Ti6SnPb (Pm-3), 1/1 superlattice by HSE03 → average volume per atom 18 Å^3/atom
Fe2CoPdNi4 (P4/mmm), 1 + 1 superlattice by MS1 → average volume per atom 11 Å^3/atom
CuCd5 (P4/mmm) by r²SCAN → average volume per atom 20 Å^3/atom
Sc2SiSe (Cmcm) by r²SCAN → average volume per atom 19 Å^3/atom
MgNbFeCo (P4/mmm), 2 + 2 superlattice by GGA-PBEsol → average volume per atom 13 Å^3/atom
InIr5 (P-3m1) by r²SCAN → average volume per atom 15 Å^3/atom
Zr3Ta3Al2 (R32) by MACE-MPA-0 (machine-learned potential) → average volume per atom 19 Å^3/atom
BaSrCaMg (Pmm2), 3/3 superlattice by MACE-MPA-0 (machine-learned potential) → average volume per atom 45 Å^3/atom